Calculated properties

| formula | space group | functional | result |
|---|---|---|---|
| Nb2TaTiC4 | P2/m, no. 10 | r²SCAN | principal component of the electric field gradient at the titanium site -0.34 ×10²¹ V/m²; Ti quadrupolar asymmetry parameter η_Q 0.81; absolute value of eQV_zz/h at the titanium nucleus 2.03 MHz; highest NQR transition frequency for Ti 0.404 MHz; principal component of the electric field gradient at the tantalum site -2.53 ×10²¹ V/m²; Ta quadrupolar asymmetry parameter η_Q 0.79 |
| C6H8CuN10O2 | P21/c, no. 14 | r²SCAN+rVV10 | absolute value of eQV_zz/h at the oxygen nucleus 7.49 MHz; highest NQR transition frequency for O 2.08 MHz |
| ErPm3Na4S8 | R-3m, no. 166 | r²SCAN | splitting of the top two valence bands 0.00 eV |
| FeNiAgF6 | P-31c, no. 163 | r²SCAN+U | total magnetic moment per atom 0.00 Bohr magnetons per atom |
| Sr2GeSi | P21/m, no. 11 | r²SCAN | average QTAIM atomic volume of Sr 21.5 Å^3; average QTAIM atomic volume of Ge 35.3 Å^3; average QTAIM atomic volume of Si 34.6 Å^3 |
| AuMg2BaGe | I4mm, no. 107 | r²SCAN | 5p orbital population per Ba atom (occupied states) 6.0; normalized first moment of the occupied Ba 5p projected density of states about E_F -13.64 eV; 5d orbital population per Au atom (occupied states) 9.8; normalized first moment of the occupied Au 5d projected density of states about E_F -4.76 eV; 4s orbital population per Ge atom (occupied states) 1.8; normalized first moment of the occupied Ge 4s projected density of states about E_F -8.08 eV |
| InY5 | Cmmm, no. 65 | r²SCAN | volume per atom 30.6 Å3/atom |
| Al4GaAg5Ba2 | Amm2, no. 38 | r²SCAN | absolute value of eQV_zz/h at the aluminum nucleus 4.04 MHz; highest NQR transition frequency for Al 1.11 MHz |
| PbSrK2O4 | P2/m, no. 10 | r²SCAN | effective mass of electrons 0.40 m₀ |
| NiCoFe2N | P4/mmm, no. 123 | r²SCAN | 450 nm reflectance 43 %; 550 nm reflectance 47 %; 633 nm reflectance 51 %; 650 nm reflectance 52 % |
| PmOI | P4/nmm, no. 129 | r²SCAN+rVV10 | conduction-band density-of-states effective mass 4.6 m₀; effective density of states at the conduction band edge at room temperature 2.5e+20 cm^-3; energy of the next conduction band above the lowest one 0.00 eV; m_h 0.84 m₀; hole DOS mass m_dh 4.1 m₀; VB effective density of states at room temperature 2.1e+20 cm^-3 |
| Sc6C3S2 | C2/m, no. 12 | r²SCAN | principal component of the electric field gradient at the sulfur site 0.04 ×10²¹ V/m² |
| Fe5Pd2Pt5 | C2/m | r²SCAN | theoretical energy gap 0.00 eV |
| Rh2YLaGe4 | Immm, no. 71 | r²SCAN | free-carrier plasma energy without interband screening 2.98 eV; lowest bare plasma energy over all polarisations 1.72 eV; lowest bulk plasmon energy 15.49 eV; solar absorptance α_s (opaque) 49 %; T_vis of a 10 nm film 28 %; hyperbolic window width 0.00 eV |
| TiNp2Tl3S6 | C2/m, no. 12 | r²SCAN | heat of formation -1.39 eV atom⁻¹ |
| BiHgMgLi | F-43m, no. 216 | r²SCAN | theoretical min. direct gap 0.23 eV; theoretical band gap in the presence of spin-orbit coupling 0.00 eV |